Calculations on the (010) surface of MnFeB2 [Amm2] (4.3 Å film) with r²SCAN yield a net magnetization of 1.25 Bohr magnetons per atom.

Calculations on the (001) surface of CrNi4 [I4/m] (6.9 Å film) with GGA-PBEsol yield a net magnetization of 0.26 Bohr magnetons per atom.

With r²SCAN+SOC, we obtain for TaCrC2 [P4/mmm] a net magnetization of 0.61 Bohr magnetons per atom.

Calculations on SnPd2Ti2 (10-11) [R-3m] (3.7 Å slab) with r²SCAN yield a net magnetization of 0.39 Bohr magnetons per atom.